With CHGNet 0.3.0 (machine-learned potential), we obtain for RhPt2 (P-3m1) (+1.5% biaxial strain in the (0001) plane) an average volume per atom of 15.4 Å³/atom.
Calculations on La2YTaO7 (Cmmm) (at 2.5 GPa) with SCAN yield an average volume per atom of 14.3 Å³/atom.